{"compound": "α-AlF3(01-12) at its fivefold site", "system": "ligand transfer F* + SiCl3(CH3) → Cl* + SiFCl2(CH3), which hands Cl to a top Al atom (originally bonded to 5 F), 1.92 nm² cell", "method": "r2SCAN+rVV10", "remark": "not checked against measurements", "energy of the most strongly bound state found relative to the separated reactants [eV]": -1.56}
{"compound": "cubic tantalum carbide", "space_group": "Fm-3m, cubic", "system": "He diffusing interstitially, rate-limiting transition state for 3D diffusion, He with 2 C and 2 Ta neighbors", "method": "r2SCAN", "minimum He-C distance [Å]": 1.84, "minimum He-Ta distance [Å]": 1.85, "d(He–nearest ideal C site) [Å]": 1.58, "helium hopping distance [Å]": 2.23}